Task: estimate the HSE06 on r²SCAN geometries result for an O atom (bonded to 4 In; 3.77 Å from the defect) at an O vacancy (charge +2; the missing O was bonded to 2 In and 2 Zn; nearest metals In at 2.0 Å, Zn at 2.2 Å, Zn at 2.3 Å, Ga at 3.4 Å and Ga at 3.8 Å) in amorphous InGaZnO4 of low density (5.24 g/cm³) (remark: such values missed their lab check; a learned potential made the glass; includes a lasting rearrangement of the glass).
Answer: C_Q(¹⁷O) 1.61 MHz